Computed values

Formula & Symmetry & Case & Theory & Result \\
\hline
V5WRu4 intermetallic & P4/mmm & - & DFT (r2SCAN) & C33 412.7 GPa; C44 107.3 GPa; VRH Poisson's ratio 0.324; longitudinal sound velocity vl (polycrystalline) 6.316 km s⁻¹; polycrystalline transverse sound velocity 3.225 km s⁻¹; θD from the mean sound velocity 451.2 K \\
CoNiGeSi3 & R3m & - & DFT (PBEsol) & C33 259.4 GPa; C44 59.16 GPa; VRH Poisson's ratio 0.318; longitudinal sound velocity vl (polycrystalline) 6.562 km s⁻¹; polycrystalline transverse sound velocity 3.388 km s⁻¹; θD from the mean sound velocity 477.9 K \\
MgSc2CSn & P4/mmm & - & BEEF-vdW & C33 166.4 GPa; C44 75.14 GPa; VRH Poisson's ratio 0.171; longitudinal sound velocity vl (polycrystalline) 6.561 km s⁻¹; polycrystalline transverse sound velocity 4.134 km s⁻¹; θD from the mean sound velocity 513.9 K \\
Nb2Mo5 intermetallic & I4/mmm & - & DFT (PBEsol) & C33 444.1 GPa; C44 91.44 GPa; VRH Poisson's ratio 0.310; longitudinal sound velocity vl (polycrystalline) 6.334 km s⁻¹; polycrystalline transverse sound velocity 3.325 km s⁻¹; θD from the mean sound velocity 440.3 K \\
C6H18B3Cl6N3Ge3 & R3c & - & HSE06+D3(BJ) & C33 13.12 GPa; C44 3.91 GPa; VRH Poisson's ratio 0.277 \\
Al6N4PAs & P3m1 & in the unit cell of Ga6N4PAs & DFT (r2SCAN) & C33 214.0 GPa; C44 63.27 GPa; VRH Poisson's ratio 0.233; longitudinal sound velocity vl (polycrystalline) 7.977 km s⁻¹; polycrystalline transverse sound velocity 4.709 km s⁻¹; θD from the mean sound velocity 638.4 K \\
Ta3Mo2CN4 & P3m1 & - & DFT (r2SCAN) & C33 827.6 GPa; C44 209.1 GPa; VRH Poisson's ratio 0.229; longitudinal sound velocity vl (polycrystalline) 7.302 km s⁻¹; polycrystalline transverse sound velocity 4.327 km s⁻¹; θD from the mean sound velocity 649.8 K \\
potassium silver thallium selenide KAg2TlSe2 & P-3m1 & - & GAM & C33 25.55 GPa; C44 8.57 GPa; VRH Poisson's ratio 0.286; longitudinal sound velocity vl (polycrystalline) 2.634 km s⁻¹; polycrystalline transverse sound velocity 1.442 km s⁻¹; θD from the mean sound velocity 153.1 K \\
Cd2Mg2SeTe3 & P3m1 & - & DFT (r2SCAN) & C33 68.60 GPa; C44 11.87 GPa; VRH Poisson's ratio 0.346; longitudinal sound velocity vl (polycrystalline) 3.571 km s⁻¹; polycrystalline transverse sound velocity 1.734 km s⁻¹; θD from the mean sound velocity 181.6 K \\
Mg3Hg3S4Se2 & P3m1 & - & DFT (PBEsol) & C33 82.85 GPa; C44 12.99 GPa; VRH Poisson's ratio 0.372; longitudinal sound velocity vl (polycrystalline) 3.774 km s⁻¹; polycrystalline transverse sound velocity 1.703 km s⁻¹; θD from the mean sound velocity 195.1 K \\
Ta4Nb3 intermetallic & P6/mmm & in the unit cell of Ta4V3 & DFT (r2SCAN) & C33 504.1 GPa; C44 56.51 GPa; VRH Poisson's ratio 0.373; longitudinal sound velocity vl (polycrystalline) 5.314 km s⁻¹; polycrystalline transverse sound velocity 2.389 km s⁻¹; θD from the mean sound velocity 317.2 K \\
Mg4PdZn2 intermetallic & R-3m & - & hybrid DFT (HSE06) & C33 94.14 GPa; C44 17.02 GPa; VRH Poisson's ratio 0.340; longitudinal sound velocity vl (polycrystalline) 4.253 km s⁻¹; polycrystalline transverse sound velocity 2.095 km s⁻¹; θD from the mean sound velocity 263.2 K \\